- amorphous SiO2 with 4.1 OH groups per square nanometer, reaction O-H* + O-Ni(C5H5)* → (O)2Ni* + CpH (later ligand exchange; following O-H* + NiCp2 → O-Ni(C5H5)* + CpH; the grafted Ni is bonded to one O and one OH of the surface), in-plane supercell area 1.45 nm²: r2SCAN+rVV10 (remark: one patch of a glass that a learned potential made) Bader charge of the reacting O atom at the transition state -1.45 e, Bader charge of the reacting H atom at the transition state 0.40 e, Bader charge of the reacting Ni atom at the transition state 1.15 e